First-principles data

chlorinated monoclinic HfO2(-111), with 2.3 terminal Cl and 6.9 bridging Cl per nm², recoil ejection of Cl from the surface, kick 50° from the outward normal at a random open azimuth to the Cl atom, which has 1 Cl-Hf bond to the surface and is outermost, 1.31 nm² cell at 0 K, one trajectory after a recoil of 9.236 eV | r2SCAN molecular dynamics | increase in potential energy at t = 11.64 fs: 0.99 eV | increase in potential energy at t = 25.7 fs: 2.32 eV | increase in potential energy at t = 39.38 fs: 3.03 eV | increase in potential energy at t = 55.43 fs: 3.45 eV | increase in potential energy at t = 73.83 fs: 3.68 eV | increase in potential energy at t = 94.5 fs: 3.84 eV